DFT results

With r2SCAN, we obtain for substitutional zinc on the lithium site (4-fold site) in ordered K₀.₄Li₀.₆I (C2/m, monoclinic) (1 of 9 replaced) a net spin moment of the cell of 1 μB and a largest spin moment on one atom of 0.425 μB.
With mBJ, we obtain for substitutional scandium on the tantalum site in M-YTaO₄ (1 of 4 replaced) a net spin moment of the cell of 2 μB and a largest spin moment on one atom of 0.756 μB.
Calculations on substitutional copper on the cadmium site in ordered Mg₀.₅Cd₀.₅I₂ (R3̄m, rhombohedral) (1 of 4 replaced) with PBEsol+D3 yield a net spin moment of the cell of 1 μB and a largest spin moment on one atom of 0.307 μB.
With HSE06, we obtain for a neutral F vacancy (2-fold site) in BaAg2IrF8 (P2/m) (36-atom cell) a net spin moment of the cell of 2 μB and a largest spin moment on one atom of 0.621 μB.
Calculations on neutral interstitial sodium in Na₂Ga₂GeS₆ (Fdd2, orthorhombic) (supercell of 44 atoms) with BEEF-vdW yield a net spin moment of the cell of 1 μB and a largest spin moment on one atom of 0.190 μB.
With PBEsol, we obtain for Nb substituting for Si in 3C-SiC (F-43m) (1 in 27) (remark: doubtful) a net spin moment of the cell of 0.288 μB and a largest spin moment on one atom of 0.015 μB.
Calculations on substitutional hafnium on the tantalum site in K₃Ta₂BiO₉ (P3̄m1, trigonal) (1 of 4 replaced) with r2SCAN (remark: doubtful: the moment doesn't fit the electron count, so bands are partly filled on this k-mesh) yield a net spin moment of the cell of 0.518 μB and a largest spin moment on one atom of 0.067 μB.
Calculations on substitutional hafnium on the tantalum site (site 2 of 2) in CaTa₄O₁₁ (P6₃22, hexagonal) (1 of 8 replaced) with LDA yield a net spin moment of the cell of 1 μB and a largest spin moment on one atom of 0.376 μB.
With r2SCAN, we obtain for Se substituting for Br (next to 6 K) in CsK2Br3 (P-3m1) (1 in 12) a net spin moment of the cell of 1 μB and a largest spin moment on one atom of 0.823 μB.
Calculations on substitutional scandium on the nickel site in spinel Ni₂GeO₄ (1 of 8 replaced) with r2SCAN yield a net spin moment of the cell of 13.04 μB and a largest spin moment on one atom of 1.660 μB.
Calculations on substitutional lead on the lithium site (8-fold site) in Li₉NS₃ (Pm3̄m, cubic) (1 of 36 replaced) with HSE06 (remark: doubtful) yield a net spin moment of the cell of 0.500 μB and a largest spin moment on one atom of 0.109 μB.
With r2SCAN+D3(BJ), we obtain for neutral germanium on the arsenic site in BaGeAs₂O₈ (C2/m, monoclinic) (supercell of 36 atoms) a net spin moment of the cell of 1 μB and a largest spin moment on one atom of 0.690 μB.
With rev-vdW-DF2, we obtain for a neutral bismuth vacancy defect in demicheleite-(I) (BiSI) (supercell of 24 atoms) a net spin moment of the cell of 0.999 μB and a largest spin moment on one atom of 0.163 μB.
With LDA, we obtain for substitutional cobalt on the silicon site (next to 1 Ge, 2 Si and 1 Sn) in ordered Si₀.₅Ge₀.₃₇₅Sn₀.₁₂₅ (Cmm2, orthorhombic) (1 of 16 replaced) (remark: doubtful) a net spin moment of the cell of 0.405 μB and a largest spin moment on one atom of 0.197 μB.
Calculations on substitutional phosphorus on the oxygen site (site 2 of 4) in CaTiGe₂O₇ (C2, monoclinic) (1 of 21 replaced) with r2SCAN yield a net spin moment of the cell of 1 μB and a largest spin moment on one atom of 0.383 μB.
Calculations on substitutional cobalt on the zinc site in ilmenite-type ZnSnO₃ (R3̄, rhombohedral) (doped with 25% cobalt) with LDA yield a net spin moment of the cell of 3.046 μB and a largest spin moment on one atom of 2.514 μB.
Calculations on substitutional zinc on the zirconium site in scheelite ZrGeO₄ (1 of 8 replaced) with PBEsol+U yield a net spin moment of the cell of 1.997 μB and a largest spin moment on one atom of 0.158 μB.
Calculations on substitutional molybdenum on the tantalum site in CaTaNO₂ (I4/mcm, tetragonal) (1 of 8 replaced) with r2SCAN yield a net spin moment of the cell of 1 μB.
With TASK, we obtain for Mn substituting for Li (site 2 of 2) in Li6CoO4 (P42/nmc) (4.17% Mn) a net spin moment of the cell of 16 μB and a largest spin moment on one atom of 4.098 μB.
With PBEsol, we obtain for substitutional germanium on the gallium site in chalcopyrite CuGaS₂ (1 of 8 replaced) (remark: doubtful) a net spin moment of the cell of 0.081 μB and a largest spin moment on one atom of 0.010 μB.
Calculations on S substituting for N in SrHN (Cmcm) (1 in 16) with PBEsol (remark: doubtful: the cell isn't fully relaxed) yield a net spin moment of the cell of 1 μB and a largest spin moment on one atom of 0.235 μB.
Calculations on substitutional oxygen on the nitrogen site (4-fold site) in NaN₃ (R3̄m, rhombohedral) (1 of 39 replaced) with B1WC yield a net spin moment of the cell of 1 μB and a largest spin moment on one atom of 0.372 μB.
With TM, we obtain for substitutional gadolinium on the calcium site in CaF₂ (Pnma, orthorhombic) (1 of 8 replaced) (remark: doubtful) a net spin moment of the cell of 6.346 μB and a largest spin moment on one atom of 6.200 μB.
Calculations on substitutional gallium on the cadmium site in wurtz-stannite Ag₂CdSiS₄ (1 of 4 replaced) with r2SCAN yield a net spin moment of the cell of 0.998 μB and a largest spin moment on one atom of 0.242 μB.
With PBEsol, we obtain for substitutional nitrogen on the oxygen site (2-fold site) in K₂H₆CoP₂O₈ (C2/m, monoclinic) (1 of 16 replaced) a net spin moment of the cell of 5 μB and a largest spin moment on one atom of 2.640 μB.
With mTASK, we obtain for substitutional oxygen on the hydrogen site (site 1 of 3) in FrRb₄H₅ (Immm, orthorhombic) (1 of 15 replaced) a net spin moment of the cell of 1 μB and a largest spin moment on one atom of 0.774 μB.
With PBEsol, we obtain for substitutional antimony on the tellurium site (next to 1 Ag and 2 In) in AgIn₄AlTe₈ (P4̄2m, tetragonal) (1 of 16 replaced) (remark: doubtful) a net spin moment of the cell of 0.199 μB and a largest spin moment on one atom of 0.048 μB.
With SCAN, we obtain for substitutional vanadium on the zirconium site in monoclinic ZrO₂ (1 of 8 replaced) a net spin moment of the cell of 1 μB.
With r2SCAN+D3(BJ), we obtain for substitutional arsenic on the molybdenum site in ZrMo₂O₈ (P3̄m1, trigonal) (doped with 25% arsenic) a net spin moment of the cell of 1 μB and a largest spin moment on one atom of 0.533 μB.
Calculations on a neutral calcium vacancy defect in NaCaCrH₆ (F4̄3m, cubic) (supercell of 36 atoms) with r2SCAN yield a net spin moment of the cell of 9.999 μB and a largest spin moment on one atom of 2.578 μB.
With r2SCAN+D4, we obtain for N substituting for O in Sr2CuO2Cl (R-3m) (1 in 8) a net spin moment of the cell of 1 μB and a largest spin moment on one atom of 0.435 μB.
With r2SCAN+D3(BJ), we obtain for neutral indium on the phosphorus site (site 1 of 4) in ordered In₀.₂₅Al₀.₇₅P (Pm, monoclinic) (supercell of 32 atoms) a net spin moment of the cell of 2 μB and a largest spin moment on one atom of 0.245 μB.